At the r²SCAN level, tetragonal Cu<sub>2</sub>InFeSe<sub>4</sub> (space group I-42m, #121) shows a unit-cell parameter a of 5.710 Å, a unit-cell parameter c of 11.23 Å, a ρ of 5.567 g/cm^3, an avg. NN distance r<sub>NN</sub> of 2.436 Å and a shortest nearest-neighbor distance of 2.411 Å. At the r²SCAN level, rhombohedral NbMo<sub>6</sub> (space group R-3, #148) shows a unit-cell parameter a of 11.86 Å and a unit-cell parameter c of 2.746 Å.